Computed values

(101)-oriented α-cristobalite SiO2 with a single-silanol surface concentration of 4.9 × 10¹⁴ cm⁻², Hf atom (bonded to 4 Cl, and to 2 O of the surface) of intact adsorbed HfCl4, adsorbate coverage of 0.61 per nm²; PBEsol ΔSCF on r²SCAN+rVV10 geometries (remark: not checked against measurements; less sure for a transition metal in a compound); core-level Hf 4f7/2 binding-energy shift (relative to Hf bonded to 4 Cl in gaseous HfCl4) -0.88 eV
bare monoclinic HfO2(-111), surface Hf atom (bonded to 5 O, and to F of the adsorbate; 1.2 Å below the adsorbate-free surface's top heavy atom) beside reacted ClF3 (split into ClF (on O) and 2 × F (on Hf)), coverage 0.76 per nm²; r²SCAN ΔSCF on r²SCAN+rVV10 geometries (remark: its lab check passed, but had no case like this; other products may be lower; less sure for a transition metal in a compound); core-level Hf 4f7/2 binding-energy shift (relative to the substrate's own line) 0.36 eV; initial-state part of the Hf 4f7/2 shift (relative to the substrate's own line) 0.17 eV; final-state (screening) part of the Hf 4f7/2 shift (relative to the substrate's own line) 0.19 eV
β-Si3N4(0001) termination carrying 6.0 OH + 6.0 NH per nm², Hf atom (bonded to 4 Cl, and to O of the surface) of intact adsorbed HfCl4, adsorbate coverage of 0.67 per nm²; r²SCAN ΔSCF on r²SCAN+rVV10 geometries (remark: not checked against measurements; the surface is metastable, as it has a lower form; a bond of the surface opens; less sure for a transition metal in a compound); core-level Hf 4f7/2 binding-energy shift (relative to Hf bonded to 4 Cl in gaseous HfCl4) -1.38 eV; initial-state part of the Hf 4f7/2 shift (relative to Hf bonded to 4 Cl in gaseous HfCl4) -0.42 eV; final-state (screening) part of the Hf 4f7/2 shift (relative to Hf bonded to 4 Cl in gaseous HfCl4) -0.96 eV
hydroxylated alpha-phase Al2O3 (0001) with 15.3 × 10¹⁴ bridging OH groups per cm², Hf atom (bonded to 4 O, and to O of the surface) of intact adsorbed Hf(OEt)4, adsorbate coverage of 0.73 per nm²; HSE06 ΔSCF on r²SCAN+rVV10 geometries (remark: not checked against measurements; less sure for a transition metal in a compound); core-level Hf 4f7/2 binding-energy shift (relative to Hf bonded to 4 O in gaseous Hf(OEt)4) -0.50 eV
bare TiN(100) surface, Hf atom (in C9H17HfN2; bonded to 2 N and 5 C, and to N of the surface) of the adsorbed product of the step HfCp(NMe2)3 → Hf(C5H5)(NMe2)2* + NMe2*, adsorbate coverage of 0.86 per nm²; r²SCAN ΔSCF on r²SCAN+rVV10 geometries (remark: not checked against measurements; the program warned about the relaxation's electronic state; the product may have lower forms; less sure for a transition metal in a compound); core-level Hf 4f7/2 binding-energy shift (relative to Hf bonded to 3 N and 5 C in gaseous HfCp(NMe2)3, after adding the adsorbate-free surface's work function) -2.13 eV; initial-state part of the Hf 4f7/2 shift (relative to Hf bonded to 3 N and 5 C in gaseous HfCp(NMe2)3, after adding the adsorbate-free surface's work function) 0.68 eV; final-state (screening) part of the Hf 4f7/2 shift (relative to Hf bonded to 3 N and 5 C in gaseous HfCp(NMe2)3, after adding the adsorbate-free surface's work function) -2.81 eV